Simulation summary

Calculations on the gas-phase reaction Ru(thd)2(CO)2 → Ru(thd)(CO)2 + thd (thd: 2,2,6,6-tetramethyl-3,5-heptanedionato) with a collision-limit estimate on ωB97M(2)//PBE0-D3(BJ) (remark: not checked against measurements) yield a log10 of an upper bound on the high-pressure rate constant in s⁻¹ (200 °C) of -16.7, a log10 of an upper bound on the high-pressure rate constant in s⁻¹ (300 °C) of -9.8 and a log10 of an upper bound on the high-pressure rate constant in s⁻¹ (400 °C) of -5.0.
Calculations on an O atom (bonded to 3 In and 1 Zn; 3.02 Å from the defect) at an O vacancy (charge +2; the missing O was bonded to 3 In; nearest metals In at 2.1 Å, In at 2.4 Å, In at 2.5 Å, Ga at 3.1 Å and Zn at 3.5 Å) in a-InGaZnO (In:Ga:Zn = 5:1:3) with LAK on r²SCAN geometries (remark: such values missed their lab check; a learned potential made the glass) yield a quadrupole coupling C_Q of ¹⁷O of 3.57 MHz.